Computed values

## dolomite CaMg(CO3)2 (R-3)
HSE06 results
calculated direct gap E_g^dir: 7.68 eV

## Be15Tl2Ge15P32(211) slab (P-4)
r2SCAN results
remark: may be polar
surface energy per unit area: 1.1 J m-2